According to r2SCAN, Sr2FeAsO6 (I4/m) (no spin) (remark: doubtful: it includes the strain energy of another functional's geometry) has a relative energy vs. the run started from ferromagnetic order of 2379 meV per Fe atom. At the AM05 level, Cd3Y4Fe2 (P2/m) (no spin) (remark: doubtful: it includes the strain energy of another functional's geometry) shows a relative energy vs. the run started from ferromagnetic order of 51.77 meV per Fe atom.